First-principles data

| Compound | Symmetry | System | Functional | Remark | Result |
|---|---|---|---|---|---|
| trigonal Hf$_{2}$Pd$_{3}$In | No. 164 | - | PBEsol | - | D(E) averaged from about 0.4 eV below to about 0.4 eV above E$_{F}$ 0.631 states/eV per atom; Hill-averaged shear modulus G$_{H}$ 40.77 GPa; modulus of elasticity (Hill average) 112.5 GPa; elastic constant C$_{11}$ 233.4 GPa; elastic constant C$_{12}$ 135.2 GPa; elastic constant C$_{13}$ 111.1 GPa |
| monoclinic Ni$_{7}$Al$_{3}$ | No. 12 | (010) surface plane, 5.4 Å thick film | optPBE-vdW | doubtful: it includes the strain energy of another functional's geometry | E$_{surf}$ 2.06 J m-2 |
| rhombohedral PtTe | No. 166 | vanadium substitutional on Pt, site fraction 1/14 | HSE06 | doubtful: it includes the strain energy of another functional's geometry | ΔE$_{sub}$ 0.62 eV |
| monoclinic Fe$_{3}$Sn$_{4}$ | No. 12 | - | r²SCAN | - | D(E) averaged from about 0.4 eV below to about 0.4 eV above E$_{F}$ 0.491 states/eV per atom; maximum spin magnetic moment on a single atom 2.502 Bohr magnetons |
| WC-type NbN | P-6m2 | Pd substituting for Nb, 1 in 18 | optB88-vdW | - | D(E) averaged from about 0.4 eV below to about 0.4 eV above E$_{F}$ 0.200 states/eV per atom |
| monoclinic PtSeTe | No. 12 | (010) surface plane, 9.9 Å thick film | PBEsol | - | avg. NN distance r$_{NN}$ 2.497 angstrom; slab thickness d between the centres of the outermost atoms 7.770 angstrom; closest atom–atom distance 2.412 angstrom |
| hexagonal dinickel germanide | No. 194 | Al substitutional on Ni (AlNi) (14-fold site), 8.33% Al doping | r²SCAN | - | D(E) averaged from about 0.4 eV below to about 0.4 eV above E$_{F}$ 0.446 states/eV per atom |
| monoclinic Mg$_{2}$Cd$_{3}$HgS$_{6}$ | No. 8 | Sb substitutional on S (SbS) (next to 3 Cd and 1 Mg), site fraction 1/18 | BEEF-vdW | - | total magnetic moment per cell 0.999 Bohr magnetons; maximum spin magnetic moment on a single atom 0.219 Bohr magnetons |
| tetragonal Sc$_{2}$ZrGa$_{2}$ | No. 127 | Zn substitutional on Ga (ZnGa), site fraction 1/12 | PBEsol | - | ΔE$_{sub}$ 0.75 eV |
| SrScAg2 | P4/mmm | Mg substituting for Ag, 1 in 16 | PBEsol | - | ΔE$_{sub}$ 0.58 eV |
| NbV2 | P63/mmc | - | PET-OMAD-S (machine-learned potential) | - | average volume per atom 14.6 Å3/atom |
| Fe4Co | Fmmm | (010) surface, 4.0 Å film | r²SCAN | - | D(E) averaged from about 0.2 eV below to about 0.2 eV above E$_{F}$ 0.836 states/eV per atom; maximum spin magnetic moment on a single atom 3.018 Bohr magnetons |
| RuRhAl12 | Amm2 | neutral Rh interstitial, 28-atom cell | PBEsol | - | D(E) averaged from about 0.4 eV below to about 0.4 eV above E$_{F}$ 0.336 states/eV per atom |
| NbW3 | Fm-3m | - | MS1 | - | D(E) averaged from about 0.4 eV below to about 0.4 eV above E$_{F}$ 0.404 states/eV per atom |
| monoclinic Sc$_{6}$SbSe$_{5}$ | No. 12 | S substitutional on Se (SSe) (site 1 of 3), site fraction 1/20 | r²SCAN | - | D(E) averaged from about 0.4 eV below to about 0.4 eV above E$_{F}$ 0.534 states/eV per atom |
| orthorhombic La$_{2}$Sb | No. 62 | (001) surface plane, 5.2 Å thick film | r²SCAN | - | E$_{surf}$ 0.84 J m-2 |
| orthorhombic nickel molybdate | No. 63 | (110) surface plane, 4.7 Å thick film | optB88-vdW | doubtful: it includes the strain energy of another functional's geometry | E$_{surf}$ 0.77 J m-2 |
| L12 VRh$_{3}$ | - | (311) surface plane, 4.5 Å thick film | PBEsol | - | D(E) averaged from about 0.2 eV below to about 0.2 eV above E$_{F}$ 1.149 states/eV per atom |
| tetragonal UCuPO | No. 129 | (100) surface plane, 7.4 Å thick film | r²SCAN | - | workfunction 3.70 eV |
| tetragonal Hf$_{3}$P | No. 82 | - | MACE-MPA-0 (machine-learned potential) | - | average volume per atom 19.0 Å3/atom |
| V5Ge | Cmmm | (100) surface, 8.2 Å film | BLYP | - | D(E) averaged from about 0.2 eV below to about 0.2 eV above E$_{F}$ 1.048 states/eV per atom |
| orthorhombic ordered CdS$_{0.5}$Se$_{0.5}$ | No. 25 | Bi substitutional on S (BiS) (site 2 of 2), site fraction 1/6 | r²SCAN | - | unit-cell edge length a 4.279 angstrom; lattice parameter b 12.74 angstrom; c 6.181 angstrom; mean distance between the dopant and its 4 nearest neighbours 2.832 angstrom; relative change in volume per atom 3.530 % |
| monoclinic Co$_{2}$Pd$_{2}$Ni$_{5}$ | No. 12 | - | PBEsol+SOC | - | calculated energy gap 0.00 eV |
| cubic MnAu$_{2}$Ga | No. 225 | - | r²SCAN | - | D(E) averaged from about 0.4 eV below to about 0.4 eV above E$_{F}$ 0.347 states/eV per atom; DOS spin polarization near E$_{F}$ -21.18 %; maximum spin magnetic moment on a single atom 4.259 Bohr magnetons |